formula & space group & method & volume [Å³ per atom] \\
\hline
Fe$_7$Pt$_3$PdNi$_3$ & P4mm, tetragonal & r2SCAN & 12.8 \\
Li$_3$NiO$_2$ & P4$_2$/mnm, tetragonal & mBEEF & 10.5 \\